DFT results

compound	system	method	remark	result
clean Al(111)	surface Al atom (bonded to 9 Al, and to O of the adsorbate; 0.3 Å above the adsorbate-free surface's top heavy atom) beside intact adsorbed iPrOH, surface coverage 0.91 nm⁻²	PBEsol ΔSCF on r²SCAN+rVV10 geometries	its lab check passed, but had no case like this	Al 2p3/2 BE (vs. EF, one-point calibration to experiment) 73.20 eV; Al 2p3/2 CLS relative to the substrate component 0.56 eV
clean (0001) face of Al2O3 in the alpha phase	surface Al atom (bonded to 3 O, and to N of the adsorbate; 0.3 Å above the adsorbate-free surface's top heavy atom; one of 2 alike) beside intact adsorbed Ta(NtBu)(NEt2)3, surface coverage 0.73 nm⁻²	HSE06 ΔSCF on r²SCAN+rVV10 geometries	its lab check passed, but had no case like this; partly dissociated, with a bond stretched by over 18%; its calibration, in a metal, may not carry over	Al 2p3/2 core ionization energy (relative to the vacuum level of the surface with no adsorbate, calibrated using one experimental peak) 77.59 eV
bare AlN(10-10)	surface Al atom (bonded to 3 N, and to C of the adsorbate; 0.1 Å above the adsorbate-free surface's top heavy atom) beside the adsorbed product of the step ZnEt2 → ZnEt* + Et*, coverage 1.08 per nm²	r²SCAN ΔSCF on r²SCAN+rVV10 geometries	its lab check passed, but had no case like this; its calibration, in a metal, may not carry over; the product may have lower forms	Al 2p3/2 core ionization energy (relative to the vacuum level of the surface with no adsorbate, calibrated using one experimental peak) 77.53 eV